| Crystal | Symmetry | Functional | Calculated bandgap [eV] |
|---|---|---|---|
| LaGdAl2O6 | R32, #155 | HSE06 | 5.87 |